O12WY6 (R-3, rhombohedral), 12 GPa by MN15-L -> onset of the high-absorption region (α ≥ 10/μm) 4.412 eV, power reflection coefficient at 589 nm 12.95 %, refractive index n (λ = 589 nm) 2.124, k at 589 nm 0.000, refractive index n (λ = 193 nm) 2.130, k at 193 nm 0.421
alpha-tungsten(VI) oxide (P4/ncc, tetragonal), under uniaxial strain of -1.5% in the [001] direction by r²SCAN (remark: doubtful: the cell's symmetry or starting geometry may have kept it from a lower structure) -> onset of the high-absorption region (α ≥ 10/μm) 2.271 eV, power reflection coefficient at 589 nm 26.24 %, refractive index n (λ = 589 nm) 3.090, k at 589 nm 0.169, refractive index n (λ = 193 nm) 0.831, k at 193 nm 1.164; vs experiment: unstrained WO3 (P21/c): refractive index 2.3
Ba3Mg2Cu2As4 (P-3m1) by LDA -> onset of the high-absorption region (α ≥ 10/μm) 1.412 eV, power reflection coefficient at 589 nm 41.81 %, refractive index n (λ = 589 nm) 3.469, k at 589 nm 1.969, refractive index n (λ = 193 nm) 1.121, k at 193 nm 1.903
AlLuSe4Zn (I-4, tetragonal), 2 GPa by HSEsol -> onset of the high-absorption region (α ≥ 10/μm) 3.469 eV, power reflection coefficient at 589 nm 25.94 %, refractive index n (λ = 589 nm) 3.076, k at 589 nm 0.000, refractive index n (λ = 193 nm) 2.258, k at 193 nm 2.231
AlInLa2O6 (R-3, rhombohedral), at the lattice parameters of La2ScAlO6 by r²SCAN -> onset of the high-absorption region (α ≥ 10/μm) 5.422 eV, power reflection coefficient at 589 nm 12.92 %, refractive index n (λ = 589 nm) 2.122, k at 589 nm 0.000, refractive index n (λ = 193 nm) 2.631, k at 193 nm 0.925
K2NiF4-type barium orthostannate, under uniaxial strain of +1% in the [110] direction by PBEsol -> onset of the high-absorption region (α ≥ 10/μm) 3.971 eV, power reflection coefficient at 589 nm 14.34 %, refractive index n (λ = 589 nm) 2.219, k at 589 nm 0.000, refractive index n (λ = 193 nm) 2.288, k at 193 nm 1.070
Mg3SeTe3Zn (P3m1, trigonal) by HSE06 -> onset of the high-absorption region (α ≥ 10/μm) 3.684 eV, power reflection coefficient at 589 nm 18.42 %, refractive index n (λ = 589 nm) 2.504, k at 589 nm 0.000, refractive index n (λ = 193 nm) 2.118, k at 193 nm 2.220
Cs2Cu2SnTe4 (C222) by B1WC (remark: doubtful: the result may have an error that comes from the set-up or the analysis) -> onset of the high-absorption region (α ≥ 10/μm) 1.375 eV, k at 589 nm 0.543
tantala (C2/m, monoclinic) by HSE06 -> onset of the high-absorption region (α ≥ 10/μm) 5.222 eV, power reflection coefficient at 589 nm 8.608 %, refractive index n (λ = 589 nm) 1.830, k at 589 nm 0.000, refractive index n (λ = 193 nm) 2.079; vs experiment: Ta2O5 (phase not stated): refractive index 2.24 (single crystal, at 514.5 nm)
AgCaSb (Pnma, orthorhombic), +1.5% (001) biaxial strain by r²SCAN -> onset of the high-absorption region (α ≥ 10/μm) 1.561 eV, power reflection coefficient at 589 nm 44.96 %, refractive index n (λ = 589 nm) 4.545, k at 589 nm 1.510, refractive index n (λ = 193 nm) 1.293, k at 193 nm 1.703
Sn3GeTe4 (P2/c), +3% uniaxial strain along [001], other dimensions held by HSE06 -> onset of the high-absorption region (α ≥ 10/μm) 1.018 eV, power reflection coefficient at 589 nm 71.17 %, refractive index n (λ = 589 nm) 4.354, k at 589 nm 5.634, refractive index n (λ = 193 nm) 1.331, k at 193 nm 1.629
Be6CdHgS8 (F-43m, cubic) by r²SCAN -> onset of the high-absorption region (α ≥ 10/μm) 3.826 eV, power reflection coefficient at 589 nm 18.47 %, refractive index n (λ = 589 nm) 2.507, k at 589 nm 0.000, refractive index n (λ = 193 nm) 3.520, k at 193 nm 1.348
Cd3SnSi2O8 (C2/m) by PBEsol -> onset of the high-absorption region (α ≥ 10/μm) 2.039 eV, power reflection coefficient at 589 nm 24.18 %, refractive index n (λ = 589 nm) 2.773, k at 589 nm 0.628, refractive index n (λ = 193 nm) 1.990, k at 193 nm 0.742
6H-silicon carbide (P63mc, hexagonal), [1-100]–[11-20] shear strain: +2.25% by PBEsol -> onset of the high-absorption region (α ≥ 10/μm) 4.435 eV, power reflection coefficient at 589 nm 22.97 %, refractive index n (λ = 589 nm) 2.841, k at 589 nm 0.000, refractive index n (λ = 193 nm) 3.848, k at 193 nm 1.990; vs experiment: unstrained SiC (6H, P63mc): refractive index 2.77
Cs2LiAgBr2Cl2 (Pmm2) by PBEsol -> onset of the high-absorption region (α ≥ 10/μm) 4.237 eV, power reflection coefficient at 589 nm 10.12 %, refractive index n (λ = 589 nm) 1.933, k at 589 nm 0.000, refractive index n (λ = 193 nm) 2.477, k at 193 nm 0.735
As4BaCaMg4 (Cmmm, orthorhombic) by r²SCAN -> onset of the high-absorption region (α ≥ 10/μm) 2.224 eV, power reflection coefficient at 589 nm 36.09 %, refractive index n (λ = 589 nm) 3.990, k at 589 nm 0.273, refractive index n (λ = 193 nm) 1.229, k at 193 nm 2.196
MoS2 (P-6m2), at 2 GPa by r2SCAN+rVV10 -> onset of the high-absorption region (α ≥ 10/μm) 2.015 eV, power reflection coefficient at 589 nm 41.01 %, refractive index n (λ = 589 nm) 4.486, k at 589 nm 0.569, refractive index n (λ = 193 nm) 1.660, k at 193 nm 2.585; vs experiment: MoS2 (hexagonal, P63/mmc) at ambient pressure: refractive index 4.7 (at 589 nm, single value for anisotropic crystal)
MgAu2F8 (I422) by AK13 -> onset of the high-absorption region (α ≥ 10/μm) 4.622 eV, power reflection coefficient at 589 nm 7.378 %, refractive index n (λ = 589 nm) 1.746, k at 589 nm 0.000, refractive index n (λ = 193 nm) 1.052, k at 193 nm 1.324
germanium tetrafluoride (I-43m, cubic) by r2SCAN+D3(BJ) -> onset of the high-absorption region (α ≥ 10/μm) 6.703 eV, power reflection coefficient at 589 nm 2.931 %, refractive index n (λ = 589 nm) 1.413, k at 589 nm 0.000, refractive index n (λ = 193 nm) 1.673, k at 193 nm 0.024
ε-iron monosilicide (P213, cubic), -1.5% (110) biaxial strain by PBEsol -> onset of the high-absorption region (α ≥ 10/μm) 0.214 eV, power reflection coefficient at 589 nm 44.78 %, refractive index n (λ = 589 nm) 3.626, k at 589 nm 2.206, refractive index n (λ = 193 nm) 2.909, k at 193 nm 2.380
B2GeMgO6 (R-3, rhombohedral) by DD-RSH-CAM -> onset of the high-absorption region (α ≥ 10/μm) 9.778 eV, power reflection coefficient at 589 nm 5.783 %, refractive index n (λ = 589 nm) 1.633, k at 589 nm 0.000, refractive index n (λ = 193 nm) 1.730, k at 193 nm 0.000
As2B4NP (P-4m2, tetragonal) by HSE06 -> onset of the high-absorption region (α ≥ 10/μm) 4.457 eV, power reflection coefficient at 589 nm 23.65 %, refractive index n (λ = 589 nm) 2.891, k at 589 nm 0.074, refractive index n (λ = 193 nm) 4.086, k at 193 nm 1.257
BaMg3Ge8O20 (Pm) by HSE06 -> onset of the high-absorption region (α ≥ 10/μm) 5.674 eV, power reflection coefficient at 589 nm 8.991 %, refractive index n (λ = 589 nm) 1.857, k at 589 nm 0.000, refractive index n (λ = 193 nm) 2.142, k at 193 nm 0.254
AgCdCsS2 (I-4m2, tetragonal) by evGW0@r2SCAN -> onset of the high-absorption region (α ≥ 10/μm) 3.488 eV, power reflection coefficient at 589 nm 16.21 %, refractive index n (λ = 589 nm) 2.348, k at 589 nm 0.000, refractive index n (λ = 193 nm) 2.424, k at 193 nm 1.125
InN5Sc2Y2 (Imm2, orthorhombic) by PBEsol -> onset of the high-absorption region (α ≥ 10/μm) 1.672 eV, power reflection coefficient at 589 nm 33.17 %, refractive index n (λ = 589 nm) 3.480, k at 589 nm 0.871, refractive index n (λ = 193 nm) 2.396, k at 193 nm 1.820
yttrium borate (R-3c, rhombohedral) by r²SCAN -> onset of the high-absorption region (α ≥ 10/μm) 6.823 eV, power reflection coefficient at 589 nm 8.186 %, refractive index n (λ = 589 nm) 1.802, k at 589 nm 0.000, refractive index n (λ = 193 nm) 2.270, k at 193 nm 0.052
bismuth oxyselenide (Immm, orthorhombic), at the lattice parameters of Bi2O2S by PBEsol -> onset of the high-absorption region (α ≥ 10/μm) 1.801 eV, power reflection coefficient at 589 nm 42.20 %, refractive index n (λ = 589 nm) 4.538, k at 589 nm 0.857, refractive index n (λ = 193 nm) 1.144, k at 193 nm 2.099
cadmium metaniobate (C2/m, monoclinic), -1.2% (001) biaxial strain by r²SCAN -> onset of the high-absorption region (α ≥ 10/μm) 4.564 eV, power reflection coefficient at 589 nm 14.68 %, refractive index n (λ = 589 nm) 2.242, k at 589 nm 0.000, refractive index n (λ = 193 nm) 2.097, k at 193 nm 1.466
CdI3 (C2, monoclinic), +2.4% (100) biaxial strain by r²SCAN -> onset of the high-absorption region (α ≥ 10/μm) 2.541 eV, power reflection coefficient at 589 nm 19.50 %, refractive index n (λ = 589 nm) 2.582, k at 589 nm 0.001, refractive index n (λ = 193 nm) 2.061, k at 193 nm 0.824
HfMgN4Sc2 (P2/m, monoclinic) by r²SCAN -> onset of the high-absorption region (α ≥ 10/μm) 1.789 eV, power reflection coefficient at 589 nm 30.05 %, refractive index n (λ = 589 nm) 3.253, refractive index n (λ = 193 nm) 2.781, k at 193 nm 1.500
Pb3CdSe4 (I4/mmm) by r²SCAN -> onset of the high-absorption region (α ≥ 10/μm) 1.796 eV, power reflection coefficient at 589 nm 51.57 %, refractive index n (λ = 589 nm) 5.673, refractive index n (λ = 193 nm) 1.076, k at 193 nm 1.513
Rn (Fm-3m) by rVV10 -> onset of the high-absorption region (α ≥ 10/μm) 5.259 eV, power reflection coefficient at 589 nm 8.659 %, refractive index n (λ = 589 nm) 1.834, k at 589 nm 0.000, refractive index n (λ = 193 nm) 2.679, k at 193 nm 0.554